DFT results

Q: What does rev-vdW-DF2 give for LaY6LuSi8 (space group Cm, no. 8)?
A: The density of states within about 0.4 eV of the Fermi level is 0.605 states/eV per atom.

Task: estimate the DFT (r2SCAN) result for Nb4VC5 (space group C2/m).
Answer: volume 11 Å³/atom

Q: What does SOGGA11 give for Rh7Ga (space group Fm-3m, no. 225)?
A: The density of states within about 0.4 eV of the Fermi level is 1.096 states/eV per atom.

Task: estimate the DFT (r2SCAN) result for the Ba2La4Sb3O2(101) surface (space group I4/mmm, no. 139) (14.5 Å thick film).
Answer: surface energy 0.8 J/m2

Task: estimate the DFT (r2SCAN) result for the neutral V_O defect (site 4 of 6) in ordered Cd0.5Zn0.5O (space group P3m1, no. 156) (36 atoms/cell).
Answer: mean outward shift of the defect site's first shell of neighbours -0.106 Å and largest shift of a host atom 0.357 Å

Q: What does vdW-DF-C09 give for Pt2Cu3 (space group P42/m)?
A: The density of states within about 0.2 eV of the Fermi level is 0.559 states/eV per atom.

Task: estimate the DFT (r2SCAN) result for InCuHfSeS2 (space group P21/m, no. 11).
Answer: mean distance from Se to its 3 nearest neighbours 2.733 Å and mean distance from S to its 3 nearest neighbours 2.408 Å

Q: What does DFT (r2SCAN) give for the neutral V_Zn defect in LiNbO3-type ZnPbO3 (40-atom cell, μ_i = μ_i(pure element))?
A: The formation energy is 6.1 eV.

Q: What does DFT (r2SCAN) give for AuSnBi2 (space group Pmmn, no. 59)?
A: The lattice constant a is 4.002 Å, the lattice constant b is 4.003 Å, the lattice constant c is 14.57 Å, the density is 10.44 g/cm³, the mean distance to the nearest neighbour is 2.895 Å and the shortest distance between two atoms is 2.779 Å.

Q: What does PET-MAD-S 1.6 (machine-learned potential) give for Tl3In3Ga2C6 (space group Pm)?
A: The highest zone-centre vibration of the computed cell is 630.0 cm⁻¹.

Task: estimate the MACE-MPA-0 (machine-learned potential) result for YFe4Sn6 (space group I-42m, no. 121).
Answer: shear modulus (Hill average) 41.12 GPa, Young's modulus (Hill average) 105.8 GPa, elastic constant C11 157.1 GPa, elastic constant C12 42.48 GPa, elastic constant C13 54.32 GPa and elastic constant C33 127.8 GPa

Q: What does HISS give for the (110) surface of Co2Pt (space group I4/mmm) (7.4 Å film)?
A: The work function is 4.6 eV.